formula & space group & system & theory & remark & result \\
\hline
rhombohedral AlF₃ & - & selenium at the fluorine position (Se_F), with the pure elements as reservoirs & hybrid DFT (HSE06) & not checked against measurements & defect formation energy at mid-gap 7.85 eV; lowest-formation-energy charge state at midgap 0.00 e; defect formation energy at the valence band maximum (q = +4) -4.07 eV; defect formation energy at the valence band maximum (q = +3) -2.91 eV; defect formation energy at the valence band maximum (q = +1) 3.45 eV; defect formation energy at the valence band maximum (q = 0) 7.85 eV \\
Al₂SbAs & P4̄m2 & erbium at the aluminum position (Er_Al), an ordered alloy, with the pure elements as reservoirs & rev-vdW-DF2 with HSE06 band edges & the guest's 4f shell is frozen; not checked against measurements & defect formation energy at mid-gap 0.01 eV; lowest-formation-energy charge state at midgap 0.00 e \\
InAlP₂ & P4̄m2 & cobalt at the aluminum position (Co_Al), with the pure elements as reservoirs & r2SCAN with HSE06 band edges & not checked against measurements & defect formation energy at mid-gap 1.80 eV; lowest-formation-energy charge state at midgap -1 e \\
Ge₄Se₃S & P1̄ & interstitial molybdenum (Moᵢ), an ordered alloy, with the pure elements as reservoirs & rev-vdW-DF2 with HSE06 band edges & a lower state may be missing; not checked against measurements & defect formation energy at mid-gap 2.34 eV; lowest-formation-energy charge state at midgap 0.00 e \\
In₃AlAs₄ & P4̄3m & niobium at the aluminum position (Nb_Al), an ordered alloy, with the pure elements as reservoirs & rev-vdW-DF2 with HSE06 band edges & not checked against measurements & defect formation energy at mid-gap 2.01 eV; lowest-formation-energy charge state at midgap 1 e \\
MgZn₇Se₈ & F4̄3m & nitrogen at the selenium position (N_Se), an ordered alloy, on the 16e site with 3 Zn + 1 Mg neighbours at a mean 2.47 Å, with the pure elements as reservoirs & r2SCAN with HSE06 band edges & not checked against measurements & defect formation energy at mid-gap 2.32 eV; lowest-formation-energy charge state at midgap -1 e \\
Zn₄SeS₃ & P4̄3m & chromium at the zinc position (Cr_Zn), an ordered alloy, with the pure elements as reservoirs & hybrid DFT (HSE06) & a hybrid suits this metal reservoir poorly; not checked against measurements & defect formation energy at mid-gap 0.65 eV; lowest-formation-energy charge state at midgap 0.00 e; defect formation energy at the valence band maximum (q = +1) -0.08 eV; defect formation energy at the valence band maximum (q = 0) 0.65 eV; defect formation energy at the valence band maximum (q = -1) 3.15 eV \\
yttrium aluminum nitride (YAl$_{3}$N$_{4}$) & Cm & substitutional Bi on the Al site, alloy with ordered site occupancy, 2a crystallographic site with 4 adjacent nitrogen atoms, 1.96 Å away on average, μ$_{i}$ set to the energy per atom of each pure element & rev-vdW-DF2 with HSE06 band edges & not checked against measurements & defect formation energy at mid-gap 4.81 eV; lowest-formation-energy charge state at midgap 0.00 e \\